Compound	Symmetry	System	Functional	Remark	Result
WBr5···CH3CH(CH3)OH reactant complex on the gas-phase protonolysis pathway to W(CH3CH(CH3)O)Br4 + HBr	-	total electron spin 1/2	ωB97M-V//ωB97X-D3(BJ)	not checked against measurements; strong spin-orbit coupling is left out	enthalpy change from the free reactants at 298 K -86.8 kJ/mol
Si on Hf's site near the interface of monoclinic HfO2(001) on amorphous SiO2	-	1.3 Å into the monoclinic HfO2 from interface 1, at a site bonded to 7 O	HISS	one site in one model; involves a charge at which the stack's own anions bond to each other; the same calculation in HSE06 missed its lab check	trap level E_t(+2/0) above E_V of monoclinic HfO2 1.70 eV
tantalum silicide Ta2Si	I4/mcm, tetragonal	unsupported (100) film with a thickness of 0.72 nm, made, 7-atomic-layer slab, Si termination on both surfaces, 300 K, current ∥ [001]	PBEsol on rescaled r2SCAN geometries	not checked against measurements	ballistic electrical conductance per unit width with a rigid -0.2 eV shift of the Fermi level 7.15 G₀/nm; ballistic electrical conductance per unit width with a rigid -0.1 eV shift of the Fermi level 8.29 G₀/nm; ballistic electrical conductance per unit width with a rigid +0.1 eV shift of the Fermi level 6.53 G₀/nm; ballistic electrical conductance per unit width with a rigid +0.2 eV shift of the Fermi level 5.19 G₀/nm
gaseous SiF2(OSiH3)	-	name: difluoro(siloxo)silicon	binary-encounter-Bethe (BEB) theory on Hartree-Fock orbitals with an ωB97M-V threshold	this method missed its lab check	maximum total electron ionization cross section σ_max 8.96 Å²
bare tetragonal SrTiO3(001), SrO-ended	-	recoil ejection of Sr from the surface, 11.77 eV Sr recoil perpendicular to and away from the surface, site 0.19 Å below the outermost atom, 8 Sr–O surface bonds, cell area 1.21 nm², 0 K, one run	r2SCAN molecular dynamics	-	force on strontium directed back towards the surface at 102.47 fs 1.39 eV/Å; force on strontium directed back towards the surface at 132.47 fs 0.98 eV/Å; force on strontium directed back towards the surface at 171.47 fs 0.41 eV/Å
Ti(CH3)Cl3···O pre-reaction complex for gas-phase abstraction leading to Ti(CH2)Cl3 + OH	-	triplet electronic state	ωB97M-V//ωB97X-D3(BJ)	not checked against measurements	enthalpy change from the free reactants at 298 K -120.0 kJ/mol
wurtzite ZnO	-	Cu–S defect pair (Cu_{Zn}–S_{O}), charge +2, spin 1/2, about C1 symmetry, nucleus: O with 1 S at 1.65 Å and 2 Zn at 2.06 to 2.07 Å, 2.7 Å from the atom with the most spin	PBEsol on HSE06 geometries	-	Fermi contact hyperfine coupling a_iso of ¹⁷O -1.21 MHz; A_dip(¹⁷O) (A∥ = A_iso + 2A_dip) -7.85 MHz; ¹⁷O NQCC -10.8 MHz; Voronoi spin population of the atom 0.044 electrons
wurtzite AlN	P63mc	B on Al's site next to B on Al's site, charge +1, C1 symmetry, local vibrational mode: the highest of 2	RPBE at r2SCAN's lattice	-	harmonic wavenumber ν̃ 977 cm^-1